Simulation summary

With ωB97X-D3(BJ), we obtain for the insertion channel of the gas-phase SiHCl + WCl5 reaction leading to W(SiHCl2)Cl4 a r(W–Cl) of the reacting bond in the first reactant of 2.30 Å, a W-Cl Mayer BO (reacting bond, reactant 1) of 1.10 and a first reactant's Hirshfeld charge on tungsten of 0.51 e. With ωB97X-D3(BJ), we obtain for an intermediate of the gas-phase ligand exchange WH(O)2Cl + AlH3 → WH2(O)2 + AlH2Cl (singlet, whose only reacting bonds are the old W-Cl and the new W-H) a W-Cl internuclear distance for the bond broken in going from reactants to products of 2.30 Å, a Mayer bond order (MBO) of the W–Cl bond cleaved during the reaction of 1.04, an Al-H internuclear distance for the bond broken in going from reactants to products of 4.71 Å, a Mayer bond order (MBO) of the Al–H bond cleaved during the reaction of 0.00, a W–H separation for the bond created by the reaction of 1.70 Å and a W-H Mayer bond order (bond formed by the reaction) of 0.94. Calculations on the gas-phase hydride-for-chloride exchange Cp2WH2 + SiCl4 → Cp2WHCl + SiHCl3 with ωB97X-D3(BJ) yield a length of the new tungsten–chlorine bond in the first reaction product of 2.45 Å, a Mayer bond order between the newly bonded W and Cl atoms in the first product of 0.83, a q_Hirshfeld(W) in product 1 of 0.27 e, a Si-H bond length in the second product (bond formed by the reaction) of 1.47 Å, a Si–H Mayer bond order in the second product (new bond) of 0.94 and a Hirshfeld partial charge q(Si) in the second product of 0.35 e. With ωB97X-V, we obtain for the gas-phase ligand-exchange TS for WHCl5 + BH3 → WH2Cl4 + BH2Cl (S = 0 pathway, step 2 of 2) a W-Cl internuclear distance for the bond broken in going from reactants to products of 3.36 Å, a Mayer bond order (MBO) of the W–Cl bond cleaved during the reaction of 0.17, a B-H internuclear distance for the bond broken in going from reactants to products of 1.63 Å, a Mayer bond order (MBO) of the B–H bond cleaved during the reaction of 0.18, a W–H separation for the bond created by the reaction of 1.71 Å and a W-H Mayer bond order (bond formed by the reaction) of 0.71.